Calculated properties

InGaZnO4 in P2/m, monoclinic, interstitial gallium (Ga(i)), ordered-cation model, N↑ − N↓ equivalent to 1 μB at q = +2 and 0 μB at q = +1, q = +1 not in its lowest-energy configuration but a metastable one / HSE06 (remark: one charge is never the lowest (negative U); the same atoms are lower as another defect; such barriers missed their lab check, and real ones can be far lower) / hole capture barrier E_b (classical, CCD, initial charge state q = +1): 0.85 eV
step Al(CH3CH(CH2)CH3)* → Al* + CH3CH(CH2)CH3* on the (111) face of Al3Sc, Al/Sc-terminated / r2SCAN+rVV10//rev-vdW-DF2 (remark: this method puts whole depositions too far uphill) / energy of reaction with all species adsorbed separately: 0.30 eV
(11-22)[1-100] symmetric tilt grain boundary of hcp Hf / r2SCAN (remark: this method missed its lab check) / grain boundary energy: 0.387 J m-2 / interface excess volume per area: 0.09 angstrom
gaseous SiH3Br, name: bromosilane / ωB97M-V//ωB97X-D3(BJ) (remark: the ion is at best metastable) / proportion of Si 3p character in the extra electron's orbital in the optimised anion structure: 51 % / proportion of Br 4p character in the extra electron's orbital in the optimised anion structure: 24 % / proportion of Si 3s character in the extra electron's orbital in the optimised anion structure: 14 % / proportion of H 1s character in the extra electron's orbital in the optimised anion structure: 8 % / root-mean-square (RMS) radius of the orbital occupied by the extra electron in the geometry-optimized anion: 2.1 angstrom
amorphous SiO2 with 4.1 OH per nm², tetrakis(dimethylamido)hafnium adsorbed on a full inhibitor layer of trimethoxy(phenyl)silane (bound by SiPh(OMe)3 + H* → SiC8H11O2* + CH4O; 2.1 per nm²), 1.45 nm² cell, gas at 10 Pa / transition-state theory on ωB97M-V//r2SCAN+rVV10 (remark: not checked against measurements; one patch of a glass that a learned potential made; the slab has a lower form; with estimated vibrations) / common logarithm of the fraction of sites occupied by the intact molecule at equilibrium at 250 °C, disregarding reactions: -7.1
H-covered Si(110), reaction PH3(g) + H* → PH2* + H2(g) (exchange with a surface group; the two bonds swap partners) at a surface Si atom, 1.25 nm² cell / ωB97M-V//r2SCAN+rVV10 with a CCSD(T) cluster correction (remark: not checked against measurements) / E_a (relative to the adsorbed state): 2.58 eV / saddle-point energy relative to the separated reactants: 2.41 eV / E_a,rev (from adsorbed products): 2.59 eV / maximum uphill energy along the full pathway through desorption, from any state to any later one: 2.58 eV
perovskite SrTiO3:Zr (2 Zr_Ti per 8 f.u.), single quasirandom supercell relaxed to zero stress, Cc, pseudocubic axes ordered a ≤ b ≤ c / r2SCAN+rVV10 (remark: not checked against measurements; omits the quantum motion that keeps real SrTiO3 non-polar; includes local shifts around the defects) / average Ti polar off-centering along a: 0.032 angstrom / average polar shift of Ti in the b direction: 0.032 angstrom / mean polar off-centring of titanium along the c axis: 0.124 angstrom
a-SiN:H with 20 at.% H (Si44N62H26 model), reaction Si-N + H2 → Si-H + H-N of one molecule with one Si-N bond, mean value for 3 representative bonds / rev-vdW-DF2 on r2SCAN+rVV10 geometries (remark: the same calculation in r2SCAN+rVV10 missed its lab check on reaction energies; the glass is a bond-switching model; at some sites the attacked bond doesn't fully break) / reaction energy relative to the gas-phase molecule and the pristine glass (negative = exothermic): 1.75 eV
Ge(001)-(2×1)-H surface with the in-plane lattice strained +1.5% from its unstrained value, reaction H* + H* → H2(g) (recombinative desorption; both atoms leave one Ge atom) with both atoms from the first of two neighbouring top atoms that aren't dimerised (GeH-H and GeH-H), A = 2.64 nm² per surface cell / transition-state theory on ωB97M-V//r2SCAN+rVV10 (remark: r2SCAN+rVV10 missed its lab check on barriers) / log10(k/s⁻¹) at 300 °C: -1.8 / log10(k/s⁻¹) at 400 °C: 0.5 / log10(k/s⁻¹) at 500 °C: 2.2
bare Mo(110), tetrakis(ethylmethylamido)hafnium adsorbed, 1.12 nm² cell / transition-state theory on optB88-vdW//r2SCAN+rVV10 (remark: not checked against measurements; crowded by its periodic images) / Arrhenius activation energy for molecular desorption (250 °C): 3.23 eV / log10 of the molecular desorption rate constant in s⁻¹ at 150 °C: -15.5 / log10 of the molecular desorption rate constant in s⁻¹ at 250 °C: -8.1 / log10 of the molecular desorption rate constant in s⁻¹ at 350 °C: -3.1 / log10 of the molecular desorption rate constant in s⁻¹ at 450 °C: 0.5
gas-phase reaction CrO2Cl2 → CrO2Cl + Cl / ωB97M(2)//PBE0-D3(BJ) / ΔH_diss(298 K) of the bond: 347.8 kJ/mol
the gas-phase ion-pair formation e⁻ + TiMeCl3 → TiMeCl2⁺ + Cl⁻ + e⁻ / CCSD(T)//ωB97X-D3(BJ) (remark: not checked against measurements; some of this molecule's thresholds have a large triples correction) / thermochemical threshold at 0 K: 8.99 eV
H2O adsorbed on the clean TiN(100) surface, adsorbed without dissociation, 0.86/nm² / RPA@PBEsol//r2SCAN+rVV10 (remark: not checked against measurements) / adsorption energy E_ads (negative = exothermic): -0.54 eV
gaseous InCl(NEtMe)⁺, singlet, rearranged, cation of: chloro(ethylmethylamido)indium / ωB97X-D3(BJ) (remark: the ion is at best metastable) / net atomic charge of indium in the Hirshfeld scheme: 0.61 e / net atomic charge of chlorine in the Hirshfeld scheme: 0.10 e
Si–I bond scission (SiI* → I* + Si*) on Si-terminated C54-TiSi2(111) / rev-vdW-DF2 (remark: this method missed its lab check; the saddle is mainly another motion than the bond's breaking) / activation energy from the adsorbed reactant: 0.39 eV
ZnTe in F-43m, interstitial W, in the growth that favours it most, with chemical potentials relative to the elements of 0 eV for W / r2SCAN+rVV10 with HSE06 band edges (remark: a lower state may be missing; an unsure finite-size correction; not checked against measurements) / formation energy at the VBM for charge state +3: 3.26 eV
gaseous CuI2, name: copper diiodide / PBE0-D3(BJ)//ωB97X-D3(BJ) (remark: not checked against measurements; the double hybrid and the other functionals disagree) / EA_adiab: 3.83 eV
oxidation of the Si–H bond in Si(OH)2F-H by peracetic acid in aqueous solution, stepwise oxidation mechanism, 3 additional explicit waters, etchant concentration 1 mol/L / LC-ωPBE-D3(BJ)/SMD//B3LYP-D4 (remark: this method missed its lab check) / effective activation Gibbs energy at 25 °C (maximum rise above the lowest preceding minimum, reactants included): 112.2 kJ/mol / log10 of the reaction rate per bond in 1/s from the Eyring equation at 25 °C with 1 M etchant: -6.9
[Cu(C2HO4)(H2O)5]+ in aqueous media, octahedral, doublet, ligand bound by 1 carboxyl O, protonated at carboxyl O; ligand, in any protonation state: oxalate / B3LYP-D4/C-PCM with no outer waters / r(Cu–O_carboxyl): 1.983 angstrom / shortest Cu–O_w bond distance: 2.023 angstrom / longest Cu–OH2 bond length: 2.346 angstrom
N solute atom at the Σ3 (112) symmetric tilt grain boundary about [1-10] in fcc Rh, 0.71 nm² per solute atom / PBEsol (remark: only its sign in r2SCAN was checked against measurements) / Rice-Wang change in work of separation per solute atom, solute at its most stable site on either fracture surface (negative if embrittling): -1.68 eV
otherwise bare Si0.75Ge0.25(001)-2×1, reaction H* + H* → H2(g) (recombinative desorption) at the two atoms of one dimer (Si-H and Si-H), A = 2.41 nm² per surface cell / HSE06-D3(BJ)//r2SCAN+rVV10 (remark: not checked against measurements; one random arrangement of the alloy) / energy of reaction to the separated products: 1.98 eV / energy change of reaction up to the adsorbed products: 1.89 eV / desorption energy of the gaseous product: 0.09 eV
amorphous oxide with a metal composition of In:Ga:Zn = 1:3:6, Zn atom (neighbours O at 2.00, 2.02, 2.03, 2.10 and 2.29 Å; H at 1.79 Å; nearest metal Ga at 2.87 Å; 1.79 Å from the defect) at interstitial H (charge 0; as H on metal; nearest metals Zn at 1.8 Å, Ga at 2.8 Å, Zn at 2.9 Å, Zn at 3.0 Å and Zn at 3.2 Å) / LAK on r2SCAN geometries (remark: a learned potential made the glass; the structure isn't a minimum in HSE06; this form is never the stable one in HSE06) / site-projected s spin magnetisation (PAW sphere): -0.005 electrons / p-orbital spin population in the atom's PAW sphere: 0.014 electrons / l = 2 spin population in the atom's PAW augmentation sphere: 0.075 electrons
La/Y co-doped ZrO2 (6.25/6.25 cat.%, antipolar o-phase, Pbca) with 3.12% of its O sites vacant for charge balance, 0 GPa, Zr28La2Y2O62 quasirandom supercell, single configuration / r2SCAN+rVV10 / V per cation: 34.81 Å^3
gas-phase reaction Ga(OiPr) → GaH + Me2CO / ωB97M(2)//PBE0-D3(BJ) (remark: not checked against measurements) / ΔH_298K for the reaction: 183.8 kJ/mol
AlAs, arsenic-site boron (BAs), net charge -2 per defect, number density 1 x 10^20/cm^3, scattering by free charge carriers excluded / r2SCAN + T-matrix and Boltzmann transport (remark: this method missed its lab check on dopants that give free carriers; the defect's scattering is probably a little low) / mean inverse phonon lifetime at 0.5 THz from defect-induced force-constant changes alone: 0.0035 ns⁻¹ / mean inverse phonon lifetime at 1 THz from defect-induced force-constant changes alone: 0.072 ns⁻¹ / mean inverse phonon lifetime at 1.5 THz from defect-induced force-constant changes alone: 0.38 ns⁻¹ / mean inverse phonon lifetime at 2 THz from defect-induced force-constant changes alone: 1.3 ns⁻¹ / mean inverse phonon lifetime at 3 THz from defect-induced force-constant changes alone: 21 ns⁻¹ / mean inverse phonon lifetime at 4 THz from defect-induced force-constant changes alone: 21 ns⁻¹
V_O at the 180° domain wall parallel to (010) in the polar orthorhombic Pca2₁ phase of Hf0.5Zr0.5O2, tetragonal pattern: kept, polar layers: in register, cation order: alternating planes along c, defect charge: 0, position in nonpolar parent cell: (0.25, 0.25, 0.25), O site coordination: 4, wall area per defect: 53 Å² / LDA on r2SCAN+rVV10 geometries (remark: not checked against measurements) / defect–wall interaction energy, with attraction counted as positive: -0.003 eV / defect energy offset between the two domains, magnitude: 0.034 eV
acetylacetone (enol) adsorbed on amorphous Al2O3 with 7.2 OH per nm², adsorbed without dissociation, 0.90/nm² / ωB97M-V//r2SCAN+rVV10 (remark: not checked against measurements; one small patch, and a learned potential made the glass; the surface is metastable, as it has a lower form) / adsorption energy E_ads (negative = exothermic): -1.51 eV
aqueous conversion of [ReO3Cl(OH)(H2O)]⁻ (distorted octahedral, singlet) to [ReO3Cl(OH)]⁻ (trigonal bipyramidal, singlet), H₂O(l) used to balance the equation / LC-ωPBE-D3(BJ)/SMD//B3LYP-D4 with no outer waters (remark: not checked against measurements) / standard-state Gibbs free energy change (25 °C): -21.8 kJ/mol
Li interstitial in a-Zn2SiO4, total charge +1, sample mean over the set of cells / HSE06 on r2SCAN geometries (remark: not checked against measurements; a learned potential made the glass; a lower path may be missing) / barrier to diffuse 10 Å from its lowest-energy site: 1.15 eV
attack of H3PO4 on Si(OH)3-OTi(OH)3 (a cluster representing titanium silicate) that breaks the Si–O bond in water, 3 added explicit waters, c(etchant) = 1 mol/L, along the associative path / ωB97M-V/C-PCM//B3LYP-D4 (remark: this method missed its lab check; includes the metal's uptake of water; the metal may hold too few waters; forms with a further bridge, which can be much lower, were left out) / ΔG of the reactant complex vs. separated reactants (25 °C): 22.6 kJ/mol / Gibbs free energy of the first transition state (Si-O bond formation) relative to the separated reactants at 25 °C: 75.9 kJ/mol / ΔG of the first intermediate (adduct) vs. separated reactants at 25 °C: 51.3 kJ/mol / Gibbs free energy change from the isolated reactants to the second transition state (hydrogen transfer) at 25 °C: 78.4 kJ/mol / second-intermediate free energy referenced to the free reactants (adduct, 25 °C): 47.1 kJ/mol / Gibbs free energy of TS3 (Si-O bond cleavage and H transfer) relative to the separated reactants at 25 °C: 69.8 kJ/mol
Y_Zr–V_O pair at the 180° domain wall lying in the (010) plane of the polar o-phase (Pca2₁) of ZrO2, defect complex of charge +1 at (0, 0, 0) and (-0.25, -0.25, -0.25) in the paraelectric parent cell, 3-coordinated O site, one per 54 Å² of wall, tetragonal pattern unreversed, polar layers unshifted, oxygen staying within its cation tetrahedron as the wall advances / LDA on r2SCAN+rVV10 geometries (remark: not checked against measurements; the defect's form is only metastable; the wall slides freely from some places; only estimated from the clean wall's barrier; uncorrected for its images' field, which can attract the wall) / highest overall energy barrier for domain-wall motion past the defect in the easier direction: 1.429 eV / overall migration barrier of the domain wall past the defect in the harder direction: 1.516 eV
CH3C(C)C(CH)O adsorbed on Ru(0001) / rev-vdW-DF2 / d_min(C–Ru), adsorbate C to surface Ru: 1.98 angstrom / longest C-C bond length in the adsorbate: 1.52 angstrom / carbon–hydrogen bond length in the adsorbate: 1.14 angstrom / carbon–oxygen bond length in the adsorbate: 1.22 angstrom